When a gain peak (mostly the antisymmetric Si-O stretch of O bonded to two Si) in the infrared difference spectrum (after less before, reacting groups only, field normal to the surface, 20 cm-1 line width) of the step O-H* + Si(nPr)Cl3 → O-Si(nPr)Cl2* + HCl on amorphous SiO2 surface with 4.1 OH groups per nm² (1.5 nm² supercell) is calculated with r2SCAN+rVV10 (remark: such values missed their lab check in r2SCAN+rVV10; one small patch, and a learned potential made the glass; the product may have lower forms), the harmonic wavenumber is 1149 cm-1.